Simulation summary

Task: estimate the r2SCAN-D4//ωB97X-D3(BJ) result for the gas-phase dissociation MoO2(OiPr) → MoO2 + OiPr (remark: not checked against measurements).
Answer: bond strength (BDE, 0 K) 4.49 eV

Task: estimate the harmonic transition-state theory on rev-vdW-DF2 result for the TiSi(210) surface reaction SiI3* → SiI2* + I* (Si-terminated slab, cell edges b < c < a) (remark: this method missed its lab check on barriers; an adsorbate has partly split; further bonds break past the saddle).
Answer: decadic logarithm of the forward rate coefficient in s⁻¹ at 200 °C 11.8, decadic logarithm of the forward rate coefficient in s⁻¹ at 300 °C 11.9 and decadic logarithm of the forward rate coefficient in s⁻¹ at 400 °C 11.9